LAK on r2SCAN geometries gives a Zn atom (neighbours O at 1.93, 1.95 and 1.95 Å; nearest metal Ga at 2.70 Å; 2.26 Å from the defect) at an O vacancy (charge +1; the missing O was bonded to 2 Ga and 3 Zn; nearest metals Ga at 1.6 Å, Zn at 2.3 Å, Zn at 2.4 Å, Ga at 2.4 Å and Zn at 2.4 Å) in a-InGaZnO4 (low density, 5.53 g/cc) (remark: a learned potential made the glass; this form is never the stable one in HSE06) a net s spin on the atom (in its PAW sphere) of -0.001 electrons, a net p spin on the atom (in its PAW sphere) of 0.005 electrons and a net d spin on the atom (in its PAW sphere) of 0.015 electrons.
transition-state theory on ωB97M-V//r2SCAN+rVV10 gives the reaction O-Ru(C5H5)(CO)2* + H2O → O-Ru(OH)(CO)2* + CpH (co-reactant's ligand exchange; following O-H* + RuCpEt(CO)2 → O-Ru(C5H5)(CO)2* + C2H6; the grafted Ru is bonded to one O of the surface) on α-cristobalite SiO2(101) with 4.9 single silanols per nm² (1.63 nm² cell) (remark: r2SCAN+rVV10 missed its lab check on barriers; the products lie above the transition state) a log10 of the rate of crossing the barrier in s⁻¹ (from the gas at 1 Torr, per free site, 100 °C) of -18.4, a log10 of the rate of crossing the barrier in s⁻¹ (from the gas at 1 Torr, per free site, 200 °C) of -14.1, a log10 of the rate of crossing the barrier in s⁻¹ (from the gas at 1 Torr, per free site, 300 °C) of -11.3, a log10 of the rate of crossing the barrier in s⁻¹ (from the gas at 1 Torr, per free site, 400 °C) of -9.3, a log10 of the rate constant of crossing the barrier in s⁻¹ (from the adsorbed state, 100 °C) of -14.9 and a log10 of the rate constant of crossing the barrier in s⁻¹ (from the adsorbed state, 200 °C) of -9.0.